Simulation summary

According to LDA, NaCrTe2 (space group P-3m1) (remark: without LO-TO splitting) has a highest phonon wavenumber at q = 0 (without LO–TO splitting) of 231 cm⁻¹.